Calculated properties

* IrAuS4 (P2/m), +2.25% biaxial strain in the (001) plane, other dimensions held: MACE-MPA-0 (machine-learned potential) ΔE vs. the undeformed cell 10.23 meV per atom, mean in-plane normal stress in the tension-positive convention 3.511 GPa
* rhombohedral Sb, sheared by +3% between the [11-20] and [0001] axes: r2SCAN+D3(BJ) ΔE vs. the undeformed cell 2.966 meV per atom, shear component of the stress tensor 1.090 GPa
* Sn4Ge5Si5 (R3m), (0001) biaxial strain, ε = +2%: r²SCAN ΔE vs. the undeformed cell 8.956 meV per atom, mean in-plane normal stress in the tension-positive convention 2.865 GPa
* PtCo3Ni (R3m), [010] axis strained uniaxially by +1.5%: EAM (force field) ΔE vs. the undeformed cell 1.173 meV per atom, axial stress under uniaxial loading (tensile positive) 2.089 GPa
* AgZnGaSe3 (Cm), [010] axis strained uniaxially by +0.5%: r2SCAN+D3(BJ)-ATM ΔE vs. the undeformed cell 0.118 meV per atom, axial stress under uniaxial loading (tensile positive) 0.315 GPa
* K2SrCd2Te4 (C2/m), -1.6% biaxial strain in the (010) plane: PBEsol ΔE vs. the undeformed cell 2.478 meV per atom, mean in-plane normal stress in the tension-positive convention -0.640 GPa
* CoPt2Ni8 (C2/m), (010) biaxial strain, ε = +1%: EAM (force field) ΔE vs. the undeformed cell 1.229 meV per atom, mean in-plane normal stress in the tension-positive convention 1.691 GPa
* Sn3GeSe4 (R3m), +1% [0001] uniaxial strain, lateral dimensions fixed: PBEsol ΔE vs. the undeformed cell 0.406 meV per atom, axial stress under uniaxial loading (tensile positive) 0.585 GPa
* NiAgCu5 (R3m), (0001) biaxial strain, ε = -1%: EAM (force field) ΔE vs. the undeformed cell 1.601 meV per atom, mean in-plane normal stress in the tension-positive convention -2.103 GPa
* ScGe2SbTe5 (P3m1), (0001) biaxial strain, ε = -2%: r2SCAN+rVV10 ΔE vs. the undeformed cell 7.067 meV per atom, mean in-plane normal stress in the tension-positive convention -1.954 GPa
* Sc5InN6 (P4/mmm), biaxially strained by -3% in the (001) plane, cell otherwise fixed: r²SCAN (remark: doubtful) ΔE vs. the undeformed cell 38.22 meV per atom
* NiZn2O4 (Imma), (010) biaxial strain, ε = -0.75%: SevenNet-0 (machine-learned potential) ΔE vs. the undeformed cell 0.811 meV per atom, mean in-plane normal stress in the tension-positive convention -1.639 GPa
* Sc2Cu2Al2InSn (Cmmm), (100) biaxial strain, ε = +0.75%: PET-MAD-S 1.6 (machine-learned potential) ΔE vs. the undeformed cell 0.883 meV per atom, mean in-plane normal stress in the tension-positive convention 1.034 GPa
* Ga2Se2Te (I4_1md), biaxially strained by +1.5% in the (001) plane, cell otherwise fixed: r²SCAN ΔE vs. the undeformed cell 2.482 meV per atom, mean in-plane normal stress in the tension-positive convention 1.005 GPa
* FeSi-type RuSi (P213), +2.4% uniaxial strain along [110], other dimensions held: PBEsol ΔE vs. the undeformed cell 8.741 meV per atom, axial stress under uniaxial loading (tensile positive) 8.805 GPa
* anti-ThCr2Si2-type Gd2BiO2, (001) biaxial strain, ε = -2%: CHGNet 0.3.0 (machine-learned potential) ΔE vs. the undeformed cell 9.187 meV per atom, mean in-plane normal stress in the tension-positive convention -3.513 GPa
* inverse perovskite Ti3InN, biaxially strained by +2% in the (001) plane, cell otherwise fixed: PET-OMat-S (machine-learned potential) ΔE vs. the undeformed cell 10.15 meV per atom, mean in-plane normal stress in the tension-positive convention 5.302 GPa
* MgTiF6 (P-31c), +3% uniaxial strain along [0001]: PET-MAD-S 1.6 (machine-learned potential) ΔE vs. the undeformed cell 3.352 meV per atom, axial stress under uniaxial loading (tensile positive) 3.001 GPa
* Eu2AuGe (Fm-3m), sheared by +0.75% between the [001] and [110] axes: PET-OMat-S (machine-learned potential) ΔE vs. the undeformed cell 0.127 meV per atom, shear component of the stress tensor 0.205 GPa
* YAP (YAlO3), biaxially strained by +1% in the (001) plane, cell otherwise fixed: PET-MAD-S 1.6 (machine-learned potential) ΔE vs. the undeformed cell 2.838 meV per atom, mean in-plane normal stress in the tension-positive convention 4.368 GPa
* Cr6IrRh (Pm-3), (001) biaxial strain, ε = -1%: r²SCAN (remark: doubtful) ΔE vs. the undeformed cell 4.080 meV per atom
* BaCoO2 (Cmme), (010) biaxial strain, ε = -1.5%: PBEsol (remark: doubtful) ΔE vs. the undeformed cell 4.602 meV per atom
* CaPdBN (P4/nmm), +3% biaxial strain in the (110) plane, other dimensions held: HSE06 (remark: doubtful) ΔE vs. the undeformed cell 20.36 meV per atom
* TaCo2Ni (I-4m2), sheared by +4.5% between the [100] and [001] axes: HISS (remark: doubtful) ΔE vs. the undeformed cell 10.87 meV per atom, shear component of the stress tensor 6.013 GPa
* paramelaconite (Cu4O3), +1.5% [100] uniaxial strain, lateral dimensions fixed: PBEsol (remark: doubtful) ΔE vs. the undeformed cell 1.375 meV per atom, axial stress under uniaxial loading (tensile positive) 2.482 GPa
* BaMgAu (P-62m), +1.5% uniaxial strain along [11-20]: PBEsol ΔE vs. the undeformed cell 0.245 meV per atom, axial stress under uniaxial loading (tensile positive) 0.181 GPa
* BaBiSe2F (P4/nmm), [110] axis strained uniaxially by +1%: SevenNet-0 (machine-learned potential) ΔE vs. the undeformed cell 0.502 meV per atom, axial stress under uniaxial loading (tensile positive) 0.574 GPa
* Pb5Mg2Se2Te5 (R3m), (0001) biaxial strain, ε = +1%: r²SCAN ΔE vs. the undeformed cell 1.335 meV per atom, mean in-plane normal stress in the tension-positive convention 0.701 GPa
* InSb3S2Te4 (Pm), biaxially strained by +2% in the (001) plane, cell otherwise fixed: r2SCAN+D3(BJ) ΔE vs. the undeformed cell 6.173 meV per atom, mean in-plane normal stress in the tension-positive convention 1.624 GPa
* Ga2TeSe (Ima2), (001) biaxial strain, ε = +3%: MACE-MPA-0 (machine-learned potential) ΔE vs. the undeformed cell 5.810 meV per atom, mean in-plane normal stress in the tension-positive convention 1.137 GPa
* Lu6O3N2 (C2/m), +1.5% biaxial strain in the (100) plane, other dimensions held: PET-MAD-S 1.6 (machine-learned potential) ΔE vs. the undeformed cell 6.766 meV per atom, mean in-plane normal stress in the tension-positive convention 4.817 GPa
* SnPb4Se5 (R-3m), +2.4% uniaxial strain along [1-100]: r²SCAN ΔE vs. the undeformed cell 3.023 meV per atom, axial stress under uniaxial loading (tensile positive) 1.430 GPa